With r2SCAN meta-GGA, we obtain for TaV3N3 [C2/m, no. 12] a V/N of 10 Å³/atom.

Calculations on La2AsSb [P63/mmc, no. 194] with r2SCAN meta-GGA yield an E_form of -1.6 eV atom⁻¹.

Calculations on RuCu2Al3(110) surface [P4/mmm, no. 123] (12.8-Å-thick slab) with BEEF-vdW yield an electronic DOS in a window of about ±0.2 eV centered on the Fermi energy of 0.314 states/eV per atom.

Calculations on a neutral O vacancy (V_{O}) in hafnium germanate [I41/amd, no. 141] (36-atom supercell) with rVV10 yield a computed largest E_g near the Fermi energy of 2.957 eV and a computed electronic gap between occupied and empty levels of 2.957 eV.

Calculations on Sc substituting for Ni in Ni2B [I4/mcm] (1 in 16) with PET-OMat-S (machine-learned potential) yield a substitutional energy of -0.2 eV.

Calculations on YScFe2CGe2 [Cm, no. 8] with DFT (PBEsol) yield an E_form of -0.7 eV atom⁻¹.

Calculations on Cs2PtH4(100) surface [P42/mnm, no. 136] (15.2-Å-thick slab) with TPSS yield a computed bandgap energy of 3.2 eV.

With HSE06 hybrid DFT, we obtain for MgRh2Si [Fm-3m] a computed bandgap energy of 0.0 eV.

Calculations on Co substituting for V in AlB2-type VB2 [P6/mmm] (25% Co) with PBEsol+DMFT yield a largest persistent d-electron local moment in the paramagnet of 0.351 μ_B and a maximum instantaneous local moment of a d shell of 1.793 μ_B.

Calculations on a neutral Al-on-Rh antisite defect (Al_{Rh}) in TiRh4Zn2Al [P4/mmm, no. 123] (32-atom supercell) with vdW-DF yield an electronic DOS in a window of about ±0.4 eV centered on the Fermi energy of 0.299 states/eV per atom.

Calculations on a neutral Ge vacancy (V_{Ge}) (next to 2 Ge, 2 Mo and 4 Pt) in MoPt2Ge3 [Pmc21, no. 26] (24-atom supercell) with r2SCAN meta-GGA yield an average outward displacement of the defect's nearest neighbors of -0.022 Å and a largest atomic shift in the host crystal of 0.132 Å.

With HSE12, we obtain for a sheet of WSTe [Pmma, no. 51] (1L) a computed minimum vertical band gap of 1.990 eV.

Calculations on Ag4Al [I4/m, no. 87] with DFT (PBEsol) (remark: without LO-TO splitting) yield a highest optical phonon frequency at Γ of 197 cm^-1.

With DFT (PBEsol), we obtain for Rb4KI5(110) surface [I4/mmm, no. 139] (14.5-Å-thick slab) a surface energy of 0.1 J/m^2.

Calculations on Ag2HgSiSe3Te [Cm, no. 8] with DFT (PBEsol) (remark: without LO-TO splitting) yield a highest optical phonon frequency at Γ of 391 cm^-1.

Calculations on SnSiC4N8 [P-43m] with r2SCAN meta-GGA yield a median optical transition energy of 6.992 eV.

Calculations on Mo3WRh8 [Cm, no. 8] with HSE06 hybrid DFT (remark: doubtful: it includes the strain energy of another functional's geometry) yield a mixing energy relative to MoRh2 and WRh2 in the Cmcm structure of -0.412 meV per atom.

With DFT-LDA, we obtain for TiSiGe(010) surface [Fdd2, no. 43] (6.5-Å-thick slab) an electron work function of 4.2 eV.

Calculations on NbMoS2Se2 [C2/m, no. 12] with r2SCAN+D3(BJ) yield a V/N of 20 Å³/atom.

Calculations on a sheet of WMoS3Se [C2/m] (3 layers) with r2SCAN+rVV10 (remark: doubtful) yield a valence band maximum below the vacuum level of 5.1 eV.

Calculations on Cd2SeTe [P4/nmm, no. 129] with r2SCAN meta-GGA yield a V/N of 26 Å³/atom.

With HSE06 hybrid DFT, we obtain for Ca on the Ba site (Ca_{Ba}) in BaZnGa [P63/mmc, no. 194] (substituted fraction x = 1/8) an electronic DOS in a window of about ±0.4 eV centered on the Fermi energy of 0.703 states/eV per atom.

With r2SCAN meta-GGA, we obtain for Fe substituting for Co in Mo3Co [Pm-3n] (1 in 8) (remark: doubtful: it includes the strain energy of another functional's geometry) a substitutional energy of 0.0 eV.

Calculations on a neutral Sn vacancy (V_{Sn}) (site 1 of 3) in AuCu4Sn3 [Pmm2, no. 25] (32-atom supercell, referenced to the pure elements) with MACE-MPA-0 (machine-learned potential) yield a formation energy of 1.4 eV.

Calculations on Al on the In site (Al_{In}) (site 2 of 2) in InGaSb2 [Pmn21, no. 31] (substituted fraction x = 1/8) with r2SCAN+rVV10 (remark: doubtful: it includes the strain energy of another functional's geometry) yield a substitutional energy of -0.1 eV.

With HISS, we obtain for Pd3Cu [Pm-3m] an electronic DOS in a window of about ±0.2 eV centered on the Fermi energy of 0.667 states/eV per atom.

With DFT (PBEsol), we obtain for the (111) surface of Y2FeGa6 [Fm-3m] (9.9 Å film) (remark: doubtful) a spin polarization P close to the Fermi level of -3.40 %.

With vdW-DF2, we obtain for Ti3Te2 [I4/mmm, no. 139] an E_form of -0.4 eV atom⁻¹.

Calculations on Sn on the Sb site (Sn_{Sb}) (next to 2 S) in Sb4S3Te3 [P1, no. 1] (substituted fraction x = 1/12) with DFT (PBEsol) yield a computed largest E_g near the Fermi energy of 0.511 eV and a computed electronic gap between occupied and empty levels of 0.000 eV.

Calculations on GaAl4N5(110) surface [I4/m, no. 87] (9.1-Å-thick slab) with r2SCAN meta-GGA yield a CBM depth below vacuum of 2.5 eV.

Calculations on the (11-20) surface of MoAs [P-6m2] (5.0 Å film) with DFT-LDA (remark: doubtful: it includes the strain energy of another functional's geometry) yield a surface energy of 1.8 J/m^2.

Calculations on SiGeO4 [C2221] with r2SCAN meta-GGA yield an electron effective mass m* of 0.51 m_0.